Q: What does HSE06 on r2SCAN geometries give for an In atom (bonded to 5 O; to 6 O without the defect; 2.40 Å from the defect) at an O vacancy (charge +2; the missing O was bonded to 2 In and 1 Ga; nearest metals Ga at 2.1 Å, In at 2.2 Å, In at 2.4 Å, Ga at 2.9 Å and Ga at 3.4 Å) in amorphous indium-gallium oxide (1:2 In:Ga) (remark: such values missed their lab check, which had only other elements; a learned potential made the glass)?
A: The quadrupole coupling C_Q of ¹¹⁵In is 229 MHz.

Q: What does r2SCAN+rVV10//rev-vdW-DF2 give for the reaction HCHO* → HCO* + H* on Mo(110) precovered with 2.3 acac per nm² (1.75 nm² cell, acac: acetylacetonate) (remark: the same calculation in rev-vdW-DF2 missed its lab check on clean surfaces' barriers; the layer rearranges into a higher form than its reference, and a lower one may exist; the layer has a lower arrangement that the search missed)?
A: The reverse activation barrier from the separately adsorbed products is 0.86 eV.